Simulation summary

compound  symmetry  system  method  result
tetragonal TiSeN2S  I-4m2, #119  on the lattice of ZrSeN2S  DFT (PBEsol)  density of states within about 0.2 eV of the Fermi level 0.708 states/eV per atom
orthorhombic IrNi2Au  Pmmm, #47  at 3 GPa  DFT (PBE)  density of states within about 0.2 eV of the Fermi level 1.474 states/eV per atom; mean Fermi velocity 2.057 10⁵ m/s; spin polarisation near the Fermi level 0.29 %; largest spin moment on one atom 0.286 μB